First-principles data

crystal  theory  remark  LO phonon at Γ [cm⁻¹]
anatase (TiO2)  PBE+D3  the highest of several in any direction  837
molybdite (MoO3)  HSE06  it relaxed far from the starting structure; the highest of several in any direction  1103